| Formula | Space group | Case | Theory | Remark | Result |
|---|---|---|---|---|---|
| Al2Ti intermetallic | Cmmm | off-center substitutional Cl at the Al site, the Al 4j position (a < b) | GGA-PBEsol | not checked against measurements | formation energy above that of the most favorable Cl site, at the Al-rich extreme where the formation energy of a native defect falls to zero 1.67 eV; formation energy above that of the most favorable Cl site, at the Ti-rich extreme where the formation energy of a native defect falls to zero 0.00 eV; formation energy above that of the most favorable Cl site, for chemical potentials at the middle of their allowed range 0.57 eV |
| wurtzite AlN with Ca on 8.33% of the cation sites and Hf on 8.33% of the cation sites | - | (0001) film at -1% biaxial strain, one quasi-random Al40Ca4Hf4N48 cell | r2SCAN+rVV10 | not checked against measurements | cell length a 3.171 Å; unit-cell parameter c 5.084 Å |
| AlN in the flat-layer P6_3/mmc-type hexagonal structure (planarity imposed), 16.7% of cation sites occupied by La | - | zero stress, one Al<sub>40</sub>La<sub>8</sub>N<sub>48</sub> special quasirandom structure (SQS) | r2SCAN+rVV10 | - | effective coordination number (ECN) of Al 4.0; mean Al bond length 1.944 Å; effective coordination number (ECN) of La 4.7; mean La bond length 2.349 Å; effective coordination number (ECN) of N 3.6; mean N bond length 1.950 Å |
| an isolated pair of neutral Be and Os atoms | - | lowest electronic state found, spin-unrestricted | scalar-relativistic r2SCAN | - | S² expectation value at an internuclear distance of 1 Å 2.03; S² expectation value at an internuclear distance of 1.1 Å 2.05; S² expectation value at an internuclear distance of 1.2 Å 2.07; S² expectation value at an internuclear distance of 1.3 Å 2.16; S² expectation value at an internuclear distance of 1.4 Å 2.23; S² expectation value at an internuclear distance of 1.5 Å 2.32 |
| Cu<sub>2</sub>O(100) with 5.6 bridging OH/nm² (model of native copper oxide) | - | reaction Ru(tmm)(CO)3 → Ru(tmm)(CO)2* + CO (Ru(tmm)(CO)3 = tricarbonyl(trimethylenemethane)ruthenium) at a full inhibitor layer of (dimethylamino)trimethylsilane (bound by SiMe3(NMe2) + H* → SiC3H9* + C2H7N; 2.8 per nm²), less one molecule per cell,, surface cell area 1.43 nm², p = 10 Pa | transition-state theory on optB88-vdW//r2SCAN+rVV10 | not checked against measurements; with estimated vibrations | log10(r<sub>net</sub> / s⁻¹) per site at 150 °C, competing reactions neglected -15.5; log10(r<sub>net</sub> / s⁻¹) per site at 250 °C, competing reactions neglected -12.9; log10(r<sub>net</sub> / s⁻¹) per site at 350 °C, competing reactions neglected -11.1 |
| gas-phase dissociative electron attachment e⁻ + SiCl2(PMe3) → SiCl(PMe3) + Cl⁻ | - | - | ωB97M-V//ωB97X-D3(BJ) | not checked against measurements | thermodynamic threshold (T = 0 K) 0.74 eV |
| W (wolfram) | Im-3m | Os substituting for W at the unstable stacking fault for 1/2[11-1] slip on (112) | r²SCAN | not checked against measurements | ΔE<sub>seg</sub> (site adjacent to the fault plane, nearest position, negative = segregation favored) -0.883 eV |
| reaction RhI(CO)<sub>2</sub>(g) + e⁻ → Rh(CO)<sub>2</sub>⁺(g) + I(g) + 2e⁻ | - | - | B2GP-PLYP-D3(BJ)//ωB97X-D3(BJ) | not checked against measurements; a ground state's spin is unsure | thermodynamic threshold (T = 0 K) 10.66 eV |
| bare wurtzite ZnO(10-10) | - | reaction ZnCl2(CO)2* + 2 H* (on O) → Zn vacancy holding 2 H + ZnCl2(CO)2(g) at a top Zn atom (originally bonded to 3 O), 1.34 nm² cell | rev-vdW-DF2//r2SCAN+rVV10 | not checked against measurements; a state may be metastable | E<sub>des</sub>(etch product) 2.72 eV |
| the gas-phase dissociative electron attachment e⁻ + TeHPh → TeH⁻ + Ph | - | - | B2GP-PLYP-D3(BJ)//ωB97X-D3(BJ) | not checked against measurements | thermodynamic threshold (T = 0 K) 0.79 eV |
| gaseous Al(Me-amd)I2 | - | Me-amd: N,N'-dimethylacetamidinate | PBE0-D3(BJ) | - | molecular dipole moment 6.63 D; HOMO energy (E<sub>HOMO</sub>) -6.81 eV; calculated frontier orbital energy gap 6.16 eV; ZPVE 352.5 kJ mol⁻¹; S°(298 K) 500 J/(mol K) |
| a Ge dangling bond (backed by three O) with added H near the interface of nitrided GeO2 on Ge(001) | - | 5.1 Å into the amorphous GeO2 from interface 1 | HSE | one site in one model; the defect moves or rebonds away from this site; a lower structure may be missing; not checked against measurements | binding energy (positive if bound) relative to interstitial H 5.1 Å into the amorphous GeO2 (Fermi level at the VBM of Ge) 0.88 eV; binding energy (positive if bound) relative to interstitial H 5.1 Å into the amorphous GeO2 (Fermi level at mid-gap of Ge) 1.55 eV |
| Ir (iridium) | Fm-3m | coherent (111) twin boundary, stretched by 3% perpendicular to the plane, with the work term for that constant stress included | LDA on r2SCAN geometries | not checked against measurements | planar fault energy 171 mJ/m² |
| aqueous cleavage of the Si-Si bond of SiF-Si under the dimer of a nine-atom cage cut from Si(100) and capped with H (a cluster model of silicon) by water | - | 3 additional explicit water molecules, pure water, direct pathway without an adduct | r2SCAN-D4/SMD//B3LYP-D4 | this method missed its lab check; a structure keeps a stray imaginary mode; the vibrations don't confirm a saddle; a lower path may exist | largest free energy barrier at 25 °C measured from the reactants or any preceding minimum 90.5 kJ mol⁻¹; lg(k/s⁻¹) per bond from Eyring theory in pure H2O at 25 °C -3.1 |
| isolated S⁰–Ca⁰ atom pair | - | lowest electronic state identified | scalar-relativistic r2SCAN | - | E<sub>HOMO</sub> at R = 0.45 Å -2.56 eV; E<sub>HOMO</sub> at R = 0.5 Å -2.96 eV; E<sub>HOMO</sub> at R = 0.6 Å -3.47 eV; E<sub>HOMO</sub> at R = 0.7 Å -4.05 eV; E<sub>HOMO</sub> at R = 0.8 Å -4.16 eV; E<sub>HOMO</sub> at R = 0.9 Å -2.30 eV |
| OH⁺ + AsH<sub>2</sub> + 2e⁻ fragmentation channel of gas-phase AsH<sub>2</sub>(OH) under electron impact | - | - | PBE0-D3(BJ)//ωB97X-D3(BJ) | not checked against measurements | thermodynamic threshold (T = 0 K) 16.12 eV |
| amorphous InGaZnO4 | - | one H2 molecule, at one cell's lowest site, centred 2.5 Å from the nearest atom of the undisturbed glass, closest contact H to O 2.20 Å, at rest | r2SCAN+rVV10 | a learned potential made the glass; for the intact gas, which may also react with the glass | highest harmonic vibrational wavenumber of the guest in the rigid glass 4160 1/cm; 2nd highest harmonic frequency from the guest-only partial Hessian 600 1/cm; 3rd highest harmonic normal-mode frequency of the gas species with the glass network fixed 460 1/cm; ω<sub>harm</sub> of the guest (4th highest mode, fixed host) 410 1/cm; ω<sub>harm</sub> of the guest (5th highest mode, fixed host) 370 1/cm; ω<sub>harm</sub> of the guest (6th highest mode, fixed host) 230 1/cm |
| rutile (titanium(IV) oxide) | - | vacant titanium site complexed with a hydrogen interstitial defect, charge -3, atom: O with 2 Ti at 1.80 to 1.81 Å, 2.1 Å from the defect | HSE06 ΔSCF on r2SCAN geometries | such values missed their lab check | ΔBE(O 1s) vs. defect-free bulk -0.50 eV |
| oxygen vacancy near the a-Al<sub>2</sub>O<sub>3</sub>/a-In<sub>3</sub>GaZn<sub>2</sub>O<sub>8</sub> interface | - | 5.1 Å into the amorphous Al2O3 from interface 2, total charge 0, reaction: the O vacancy + H2 → 2 H on its cations | r²SCAN | one path at one site in one model; not checked against measurements | forward energy barrier 0.90 eV; backward barrier 1.60 eV; energy difference between final and initial states, E<sub>f</sub> − E<sub>i</sub> -0.69 eV |
| hydrogenated amorphous silicon carbonitride (SiCN:H) with 39% H | - | - | r2SCAN on r2SCAN+rVV10 cells | the glass is a bond-switching model | static dielectric constant 4.92; electronic dielectric constant 3.31 |
| (101) surface of α-cristobalite SiO<sub>2</sub> with a single-silanol density of 4.9 nm⁻² | - | etch step (*O)3Si(CF3) + H2O(g) → (*O)3Si(OH) + CHF3(g) (H2O replacing CF3), 1.63 nm² surface cell | r2SCAN+rVV10 | - | ΔE<sub>ZPE</sub>, adsorbed reactant to TS -0.08 eV; zero-point energy difference, transition state minus isolated reactants 0.00 eV; ZPE correction to the reactant adsorption energy 0.09 eV; ΔE<sub>ZPE</sub> (separated reactants → separated products) 0.12 eV |
| NiSi<sub>2</sub>(111), Si-terminated: cyclo[C(CH)CCCHCH]* → CHC(C)CHCHC* | - | - | harmonic transition-state theory on RPBE//rev-vdW-DF2 | the saddle has no imaginary mode on a rigid slab | 200 °C forward rate constant, log10(k/s⁻¹) -5.6; 300 °C forward rate constant, log10(k/s⁻¹) -2.3; 400 °C forward rate constant, log10(k/s⁻¹) 0.0 |
| monoclinic (P21/c) Hf0.5Zr0.5O2 with Zn on 3.12% of the cation sites and compensating vacancies on 1.56% of the O sites | - | clamped to the polar phase's (111) plane at 0% biaxial strain, in its own lowest orientation, one quasi-random Zr16Hf15ZnO63 cell | GGA-PBEsol | not checked against measurements; the monoclinic phase is strongly distorted | mean static dielectric constant at fixed strain 26.9; clamped static ε<sub>⊥</sub>, with the long axis at approx. 55° and the twofold axis at approx. 55° to the film normal and the normal within its acute angle 22.3; ε<sub>∞</sub> (mean) 5.09; smallest principal static relative permittivity, strain-clamped 17.5; intermediate principal component of the static permittivity tensor (clamped) 24.2; highest principal static k value at fixed strain 39.0 |
| TaC (tantalum(IV) carbide) | Fm-3m | randomly distributed N_C substitutional defects, 6% of C sites, equivalent to 2.9 per 100 total lattice sites | r2SCAN on PBEsol geometries | - | density of states at the Fermi level 0.31 states/(eV atom) |
| uncovered (0001) face of ruthenium | - | Si atom (bonded to 3 C and Cl) of intact adsorbed SiMe3Cl, θ = 0.99 nm⁻² | RPBE ΔSCF on r2SCAN+rVV10 geometries | not checked against measurements; at best metastable, as a reacted form is lower | Si 2p3/2 XPS chemical shift vs. Si bonded to 3 C and Cl in TMCS vapor with the work function of the adsorbate-free surface added -0.74 eV |
| pristine α-Al<sub>2</sub>O<sub>3</sub>(0001) | - | reaction AlCl3(CO)* + CO(g) → AlCl3(CO)2* at a top Al atom (originally bonded to 3 O), 1.37 nm² surface cell | ωB97M-V//r2SCAN+rVV10 | not checked against measurements; a state may be metastable; the last uptake includes an O atom's return to its site | ligand-uptake reaction energy 0.09 eV |
| vacuum-separated HfO<sub>2</sub> (011) slab containing 8 cation planes and constructed from the non-centrosymmetric orthorhombic structure (space group Pca2_1) | - | peroxide-type oxygen adsorption on both sides, 1 O per side per 37 Å² cell, polar c-axis | one-shot HSE06 on r2SCAN+rVV10 orbitals and geometries | not checked against measurements; it may have no barrier to the lower form; only metastable; the k-mesh can miss a band edge | electron affinity E<sub>vac</sub> − E<sub>C</sub> (bulk E<sub>C</sub>, surface with positive bound polarization charge) 0.46 eV; χ (bulk CBM, P⁻ surface) 1.66 eV |
| aqueous cleavage of the Si-Si bond of SiH(OH)-SiH2 in the ring SiH(OH)(SiH2)3 (a cluster model of amorphous silicon) by HF2⁻ | - | 3 additional explicit H₂O, etchant at 1 mol L⁻¹, associative reaction path | ωB97M-V/SMD//B3LYP-D4 | this method missed its lab check | ΔE<sub>elec</sub> of the product complex vs. separated reactants -212.9 kJ mol⁻¹ |
| non-crystalline HfSiO<sub>4</sub> | - | reaction Si-O + H2 → Si-H + H-O of one molecule with one Si-O bond, one bond selected for low E<sub>product</sub>, r = 1.6 Å, θ(Si–O–Si) = 130°, nearest neighbors of attacked Si: 4 O, of leaving O: 2 Si | PBE0-D3(BJ) on r2SCAN+rVV10 geometries | the same calculation in r2SCAN+rVV10 missed its lab check on reaction energies; a learned potential made the glass; the search is unsure in glasses with a metal; the attacked bond doesn't fully break | product-state energy with the free molecule plus empty glass as the zero of energy (negative = more stable) 0.06 eV |
| the reaction Ru(tmm)(CO)2* → Ru(tmm)(CO)* + CO* on Al-terminated RuAl(100) | - | tmm: trimethylenemethane | harmonic transition-state theory on r2SCAN+rVV10//rev-vdW-DF2 | the same calculation in rev-vdW-DF2 missed its lab check on barriers; the barrier may be far too high, as the path may not begin at the reactant's lowest pose | log10 of the reverse rate constant in s⁻¹ at 300 °C, per site at unit coverages 7.9 |
| gas-phase reaction TiCl3(NMe2) → TiCl2(NMe2) + Cl | - | - | a collision-limit estimate on ωB97M-V//PBE0-D3(BJ) | not checked against measurements | log10(k∞,max/s⁻¹) at 200 °C -25.4; log10(k∞,max/s⁻¹) at 300 °C -18.1; log10(k∞,max/s⁻¹) at 400 °C -12.9 |
| a-GaZnO (Ga:Zn = 2:1) | - | Ga atom (with a share of the trapped electrons; neighbours O at 1.87, 1.89 and 1.97 Å; nearest metal Ga at 2.38 Å; 3.97 Å from the defect) at interstitial H (charge -1; as a hydroxyl; nearest metals Ga at 2.4 Å, Ga at 2.4 Å, Ga at 2.5 Å, Ga at 2.5 Å and Ga at 2.6 Å) | r²SCAN | a learned potential made the glass; metals trap two of the electrons, and in HSE06 such forms are almost never as stable as charge +1 | increase in s-electron count within the atomic sphere relative to the same atom without the defect 0.10 |